Calculated properties

* ScAgZnAl (F-43m), (110) surface, 6.8 Å film: SevenNet-0 (machine-learned potential) E_surf 1.01 J m⁻²
* Ba2 La1 O6 Ta1 (C2/m), In_Ta, sublattice concentration 1/4: r2SCAN total spin moment per cell 2 Bohr magnetons, highest spin magnetic moment among all atomic sites 0.244 Bohr magnetons
* Mo2 Nb1 Si6 (C222), Hf_Mo, sublattice concentration 1/8: HSE06 (remark: doubtful: the average over energy may be far from the value at the Fermi level itself, and can even change the other way) DOS near E_F (about ±0.4 eV) 0.224 states/eV per atom
* N5 Ta1 W4 (P-6m2), Vac_Ta^0, calculated in a cell of 40 atoms: PBEsol DOS near E_F (about ±0.4 eV) 0.429 states/eV per atom
* Fe1 Pt5 Zn4 (P4/mmm): PBEsol bulk modulus 208 GPa
* Ge2 Si5 Sn1 (P-42m): r2SCAN unit cell dimension a 5.638 angstrom, c lattice constant 5.631 angstrom, mass per unit volume 3.752 g/cc, ⟨d_NN⟩ 2.413 angstrom, mean bond length at the Ge site for 4-fold coordination 2.423 angstrom
* Cd2 Hg1 Te3, thin (100)-oriented layer, film thickness ca. 14 Å, Miller–Bravais indices {11-20} in the hexagonal parent, Se substitution at the outermost Te positions: PBEsol+D3 valence band maximum below the vacuum level 5.48 eV
* HfSHBr, In substituting for Hf in a sheet, 1 in 9: LDA (remark: doubtful: it includes the strain energy of another functional's geometry) substitution energy 5.14 eV
* Cu1 Ge1 Ti1 (I4/mmm): SevenNet-0 (machine-learned potential) C44 18.65 GPa, Poisson's ratio (Voigt–Reuss–Hill average) 0.379, polycrystalline longitudinal elastic wave velocity v_l 4.638 km s⁻¹, transverse sound velocity v_t of the polycrystalline aggregate 2.050 km s⁻¹, θ_D from elastic constants 279.6 K
* Ag1 Au4 Ca2 Ga3 (P-4m2), Vac_Ca^0, 30-atom supercell, elemental reference states: HSE06 (remark: doubtful: it includes the strain energy of another functional's geometry) E_f 3.08 eV
* Co1 Cu2 Ni3(11-20) (P3m1), 3.7 Å thick layer: HSE06 DOS near E_F (about ±0.2 eV) 0.226 states/eV per atom, spin polarization around the Fermi energy -7.25 %, highest spin magnetic moment among all atomic sites 2.271 Bohr magnetons
* Zr4IrGa (I422), (100) surface, 16.5 Å film: PBEsol E_surf 2.10 J m⁻²
* InAlSe2 (C2/c), (100) surface, 12.0 Å film: PBEsol valence band maximum below the vacuum level 5.19 eV
* Sc4ZnS2 (P21/m), P substituting for S, 1 in 8: PET-MAD-S 1.6 (machine-learned potential) substitution energy 1.00 eV
* Al2 Hf3 Nb1 (P-3m1): PBEsol (remark: without LO-TO splitting) maximum zone-center phonon frequency (no LO-TO splitting) 315 cm^-1
* Mo1 Nb2 Se8 W1 (P-6m2), W_Nb^0, calculated in a cell of 36 atoms: HSE06+D3(BJ) DOS near E_F (about ±0.4 eV) 0.307 states/eV per atom